First-principles data

* K2BiSbO6 [R3], -3% biaxial strain in the (10-10) plane: PBE c-axis lattice parameter 18.00 Å, crystal density 5.124 g/cm3, average nearest-neighbour interatomic distance 2.152 Å, minimum first-shell distance around Bi 2.123 Å, maximum distance from Bi to its first-shell neighbors 2.174 Å, ε⊥ (normal to the (10-10) plane) 2.131 %
* Na₂ZrMoO₆ [R3, #146]: PBEsol (remark: doubtful) c-axis lattice parameter 13.75 Å, avg. NN distance at the Zr site (6 neighbors) 2.090 Å
* CdSnO₂ [P4mm, #99]: PBE+D3(BJ) c-axis lattice parameter 4.325 Å, crystal density 6.394 g/cm3, average nearest-neighbour interatomic distance 2.222 Å
* Bi2Se [P-3m1], -1.2% biaxial strain in the (10-10) plane: PBEsol c-axis lattice parameter 23.69 Å, crystal density 9.247 g/cm3, average nearest-neighbour interatomic distance 3.004 Å, minimum first-shell distance around Se 2.922 Å, maximum distance from Se to its first-shell neighbors 3.222 Å, ε⊥ (normal to the (10-10) plane) 1.364 %
* Sr₂TiNbO₆ [P4/mmm, #123], +3% [100] uniaxial strain: PBEsol c-axis lattice parameter 7.877 Å, crystal density 5.412 g/cm3, average nearest-neighbour interatomic distance 2.125 Å, minimum first-shell distance around Ti 1.960 Å, maximum distance from Ti to its first-shell neighbors 2.039 Å, mean transverse strain ε_trans -0.582 %
* β-Si3N4 [P63/m], +2.4% uniaxial strain along [11-20]: PBEsol c-axis lattice parameter 2.904 Å, crystal density 3.142 g/cm3, average nearest-neighbour interatomic distance 1.741 Å, minimum first-shell distance around N 1.737 Å, maximum distance from N to its first-shell neighbors 1.755 Å, mean transverse strain ε_trans -0.654 %; vs expt.: unstrained Si3N4 (hexagonal, P63/m): a = 7.608, c = 2.911 Å (298 K, hexagonal form with the shorter c axis); unstrained Si3N4 (β, P63/m): density 3200 kg/m³, or 3.2 g/cm³
* LuNi₄P₂ [P4₂/mnm, #136], (100)-plane biaxial strain: +0.75%: PBEsol c-axis lattice parameter 3.572 Å, crystal density 9.108 g/cm3, average nearest-neighbour interatomic distance 2.330 Å, minimum first-shell distance around Lu 2.744 Å, maximum distance from Lu to its first-shell neighbors 3.119 Å, ε⊥ (normal to the (100) plane) -0.781 %; vs expt.: unstrained LuNi4P2 (P42/mnm): a = 7.047, c = 3.583 Å (polycrystal, powder X-ray diffraction)
* Mn₂ZrTiO₆ [R3, #146], +1.5% [1-100] uniaxial strain: PBEsol c-axis lattice parameter 14.09 Å, crystal density 5.094 g/cm3, average nearest-neighbour interatomic distance 1.983 Å, minimum first-shell distance around Mn 2.042 Å, maximum distance from Mn to its first-shell neighbors 2.332 Å, mean transverse strain ε_trans -0.540 %